DFT results

Within RPBE ΔSCF on r2SCAN+rVV10 geometries, a surface Ru atom (bonded to 6 Al and 4 Ru, and to C and O of the adsorbate; level with the adsorbate-free surface's top heavy atom) beside intact adsorbed hexafluoroacetylacetone (enol) on clean RuAl(110) slab (coverage 1.00 × 10¹⁴ cm⁻²) (remark: its lab check passed, but had no case like this) is found to have a core-level Ru 3d5/2 binding-energy shift (relative to the substrate's own line) of 0.36 eV.